According to WC, a sheet of TiBr2 (on the lattice of ZrBr2) (remark: doubtful: the gap is so narrow that the bands may be inverted) has an effective mass of electrons of 1.96 m₀. At the PBE level, orthorhombic CdZn₂Se₃ (space group Cmc2₁) (lattice parameters set to Zn₂CdS₃ values) shows an effective mass of electrons of 0.11 m₀. At the PBE level, MgZn6Se7 (space group R3m) (+1.6% biaxial strain in the (0001) plane) shows an effective mass of electrons of 0.10 m₀. At the PBEsol level, a 2D sheet of ordered W₀.₅Mo₀.₅O₃ (in-plane strain: +0.8%, biaxial) (remark: doubtful) shows an effective mass of electrons of 0.63 m₀. At the GLLB-SC level, icosahedral boron arsenide (B₆As) (remark: doubtful) shows an effective mass of electrons of 0.25 m₀. At the LDA level, Na2AgBi3S6 (space group C2/m) (-0.5% biaxial strain in the (001) plane) shows an effective mass of electrons of 0.21 m₀. At the PBE+D3(BJ) level, alpha-GaN (biaxially strained by +0.75% in the (0001) plane) shows an effective mass of electrons of 0.15 m₀. In the lab, unstrained GaN (wurtzite, P63mc) shows an electron mass of 0.2 m_e (300 K). At the PBEsol level, trigonal Ge₂Y₂Te₅ (space group P3̄m1) shows an effective mass of electrons of 0.17 m₀.